Computed values

Neutral Ti on the Ta site (site 1 of 2) in TiTa2NbC3 [R3m, rhombohedral] (28-atom supercell, elemental reference states) was studied in r2SCAN meta-GGA, where its formation energy E_f equals -0.68 eV. A neutral Sb-on-Ge antisite in V6GeSb [Pm-3] (32-atom cell, from the pure elements) was studied in DFT (PBEsol), where its formation energy E_f equals 0.36 eV. Within LAK, neutral Al on the Nb site (site 2 of 2) in Ti3Nb2Ru6Al [Pmm2, orthorhombic] (24-atom supercell, elemental reference states) (remark: doubtful: it includes the strain energy of another functional's geometry) is found to have a formation energy E_f of -1.78 eV. A neutral O interstitial in Sr2AlNbO6 [I4/m, tetragonal] (40-atom supercell, elemental reference states) was studied in HSE06 hybrid DFT (remark: doubtful: it includes the strain energy of another functional's geometry), where its formation energy E_f equals 2.11 eV. A neutral vacancy on the Sn sublattice (site 3 of 3) in Sn4S3SeTe4 [Cm, monoclinic] (48-atom supercell, elemental reference states) was studied in r2SCAN meta-GGA, where its formation energy E_f equals 0.96 eV. A neutral vacancy on the Se sublattice in In2Ga2SeTe3 [P3m1, trigonal] (32-atom supercell, elemental reference states) was studied in MS1 (remark: doubtful: it includes the strain energy of another functional's geometry), where its formation energy E_f equals 2.28 eV. A neutral vacancy on the Te sublattice (site 3 of 9) in InSb5Te9 [P3m1, trigonal] (45-atom supercell, elemental reference states) was studied in r2SCAN+rVV10, where its formation energy E_f equals 1.75 eV. A neutral vacancy on the Pd sublattice in PdRh2Se4 [I41/amd, tetragonal] (28-atom supercell, elemental reference states) was studied in r2SCAN meta-GGA, where its formation energy E_f equals 0.88 eV. A neutral vacancy on the Se sublattice (site 3 of 3) in Cd3ZnSSe3 [Pm, monoclinic] (32-atom supercell, elemental reference states) was studied in PET-OMAD-S (machine-learned potential), where its formation energy E_f equals 2.09 eV. Within HSE06 hybrid DFT, a neutral Mg interstitial in RbMgCl3 [Pm-3m, cubic] (40-atom supercell, elemental reference states) is found to have a formation energy E_f of 4.05 eV. Neutral Sn on the Mg site (13-fold site) in Mg6CoSn2 [P-62m, hexagonal] (27-atom supercell, elemental reference states) was studied in vdW-DF-cx (remark: doubtful: it includes the strain energy of another functional's geometry), where its formation energy E_f equals 0.14 eV. Within SCAN, a neutral vacancy on the Ga sublattice (site 2 of 3) in Ga5AlP2Sb4 [P1, triclinic] (24-atom supercell, elemental reference states) (remark: doubtful: it includes the strain energy of another functional's geometry) is found to have a formation energy E_f of 2.70 eV. Within DFT-LDA, neutral Hg on the Mg site (site 2 of 2) in Mg2Cd3HgS6 [Cm, monoclinic] (36-atom supercell, elemental reference states) (remark: doubtful: it includes the strain energy of another functional's geometry) is found to have a formation energy E_f of 2.32 eV. A neutral vacancy on the S sublattice (site 2 of 5) in Hg2Zn6S5Se3 [R3m, rhombohedral] (48-atom supercell, elemental reference states) was studied in DFT-LDA (remark: doubtful: it includes the strain energy of another functional's geometry), where its formation energy E_f equals 2.82 eV. Within TPSS, neutral Sn on the Sb site in Cu4SnSb [F-43m, cubic] (24-atom supercell, elemental reference states) (remark: doubtful: it includes the strain energy of another functional's geometry) is found to have a formation energy E_f of -0.35 eV. A neutral vacancy on the Cu sublattice in TiCuAl [I4mm, tetragonal] (27-atom supercell, elemental reference states) was studied in DFT-LDA (remark: doubtful: it includes the strain energy of another functional's geometry), where its formation energy E_f equals 1.32 eV. A neutral vacancy on the P sublattice (site 2 of 2) in Ga2Al2P3Sb [Amm2, orthorhombic] (32-atom supercell, elemental reference states) was studied in r2SCAN meta-GGA, where its formation energy E_f equals 4.16 eV. Within r2SCAN meta-GGA, neutral S on the Sn site in PbSn4S5 [I4, tetragonal] (30-atom supercell, elemental reference states) (remark: doubtful: the cells may differ in a second way, such as a distortion that only some of them made, so their differences needn't come from the stated change) is found to have a formation energy E_f of 0.73 eV. Within AM05, neutral Al on the Ag site in LiAgAl2S4 [I-42m, tetragonal] (40-atom supercell, elemental reference states) (remark: doubtful: it includes the strain energy of another functional's geometry) is found to have a formation energy E_f of 1.92 eV. A neutral vacancy on the Ca sublattice in Ca2AuCu [P4/mmm, tetragonal] (32-atom supercell, elemental reference states) was studied in BEEF-vdW (remark: doubtful: it includes the strain energy of another functional's geometry), where its formation energy E_f equals 1.48 eV. Within PET-MAD-S 1.6 (machine-learned potential), a neutral vacancy on the Ta sublattice in Ti2TaNbC4 [R-3m, rhombohedral] (32-atom supercell, elemental reference states) is found to have a formation energy E_f of 6.67 eV. Within PET-OMat-S (machine-learned potential), a neutral vacancy on the Al sublattice (site 5 of 5) in La2AgAl7 [P-4m2, tetragonal] (30-atom supercell, elemental reference states) is found to have a formation energy E_f of 0.89 eV. Within BEEF-vdW, neutral Fe on the La site in LaFeO3 [Imma, orthorhombic] (40-atom supercell, elemental reference states) (remark: doubtful: it includes the strain energy of another functional's geometry) is found to have a formation energy E_f of 7.79 eV. Within HSE06 hybrid DFT, a neutral Ir vacancy in Ir4Ni5 [I4/mmm] (27-atom cell, Ni-rich) (remark: doubtful: it includes the strain energy of another functional's geometry) is found to have a formation energy E_f of 2.27 eV.